First-principles data

formula, space group, method, remark, result
SnPd2Lu2Li2Si, R3m, DFT-PBEsol, doubtful, static permittivity 26.4
magnesium nickel oxide (Mg2NiO3), Immm, DFT-PBEsol, -, volume 9.1 Å³/atom